First-principles data

compound	space group	system	method	remark	result
intermetallic ScIrAu2	P4/mmm, #123	La_Sc, substitution level 1/8	DFT (PBEsol)	-	energy of substitution 1.3 eV
strontium copper selenide (SrCu2Se2)	P-3m1, #164	-	hybrid DFT (HSE06)	-	a 4.198 Å; c-axis lattice parameter 7.026 Å; volumetric mass density 5.771 g/cm^3; mean nearest-neighbour (NN) spacing 2.629 Å; smallest interatomic separation 2.519 Å
iron nickel tin oxide (FeNiSnO4)	Imma, #74	Cu_Fe, substitution level 1/4	DFT (PBEsol)	-	N(E) within ~0.4 eV of EF 0.427 states/eV per atom; spin polarisation in the vicinity of the Fermi level -49.37 %; total magnetization of the cell 5.185 μB; highest spin moment of any atom 3.329 μB
BeCN2	I-4m2, #119	-	r2SCAN+rVV10	doubtful	harmonic mean of the directional hole effective masses 0.751 mₑ
intermetallic Ti7Sn4	C2/m, #12	Cd_Sn (10-fold site), substitution level 1/12	hybrid DFT (HSE06)	-	N(E) within ~0.4 eV of EF 0.603 states/eV per atom
CaIr2GaSi	P4/nmm	-	DFT-LDA	doubtful: it includes the strain energy of another functional's geometry	E_f -0.8 eV atom⁻¹
CaZnGa3	I4mm	-	DFT (r2SCAN)	-	N(E) within ~0.2 eV of EF 0.196 states/eV per atom
intermetallic YNiGa2	Cmcm, #63	-	PBEsol+DMFT	-	maximum PM-phase persistent d-shell moment 0.000 μB; largest instantaneous d-shell moment m_inst 1.008 μB; quasiparticle mass enhancement factor m*/mb 1.074
CoAu5	P4/mmm	-	DFT (r2SCAN)	-	cell volume per atom 17 A^3/atom
Al6N5P	P31m, #157	Ge_P, substitution level 1/6	hybrid DFT (HSE06)	-	calculated largest Eg near the Fermi energy 2.571 eV; calculated highest occupied to lowest unoccupied eigenvalue gap 0.000 eV; total magnetization of the cell 1 μB; highest spin moment of any atom 0.319 μB
β-CuSe	-	Br_Se (4-fold site), substitution level 1/18	DFT (r2SCAN)	-	N(E) within ~0.4 eV of EF 0.417 states/eV per atom
CSiGe2	Pmn2_1, #31	-	WC	doubtful: it includes the strain energy of another functional's geometry	alloy formation enthalpy from the Pmmn parent compounds CSi3 and CGe3 6.211 meV/atom
barium ruthenium oxide (Ba2Ru7O18)	P-1, #2	Sn_Ru (site 4 of 4), substitution level 1/7	DFT (r2SCAN)	doubtful: the cells may be in different spin or electronic states, so their differences needn't come from the stated change	spin polarisation in the vicinity of the Fermi level -26.06 %; total magnetization of the cell 4.006 μB
intermetallic Mg5Ag4Cu	P4/mmm, #123	Ni_Ag (8-fold site), substitution level 1/16	DFT (PBEsol)	doubtful	energy of substitution 0.5 eV
In2Al3P5	C2	Ge substituting for In, 1 in 6	optB88-vdW	doubtful: it includes the strain energy of another functional's geometry	energy of substitution 1.3 eV
MgIn2SiO6	I4/m, #87	-	DFT (r2SCAN)	doubtful	harmonic mean of the directional hole effective masses 2.288 mₑ